Simulation summary

formula; case; theory; remark; optical permittivity perpendicular to c; optical permittivity along c
lanthanum-doped wurtzite Al0.67Sc0.33N (8.33% of cation sites); (0001)-oriented film at +1% biaxial strain, single Al28Sc16La4N48 special quasirandom structure; GGA-PBEsol; the same calculation in r2SCAN+rVV10 missed its lab check; 5.98; 6.18